Simulation summary

| Compound | System | Theory | Remark | log10 [δ_sD_s (cm³/s)] across [11-1], 100 °C, stoichiometric compound | log10 [δ_sD_s (cm³/s)] across [11-1], 300 °C, stoichiometric compound | log10 [δ_sD_s (cm³/s)] across [11-1], 400 °C, stoichiometric compound |
|---|---|---|---|---|---|---|
| single Mo adatom on the Si-terminated C11b MoSi2(112) surface | as-cleaved surface cell kept, top atoms shifted to the lowest minimum found | RPBE + transition-state theory with r2SCAN vibrations | the same calculation in r2SCAN missed its lab check on pure metals' adatoms; a lower path may exist; may depend on the cell's size; uses lower magnetic states in which it wasn't relaxed; this form of the face wouldn't be stable in equilibrium; may not be converged with the cell's size | -55.2 | -38.8 | -34.2 |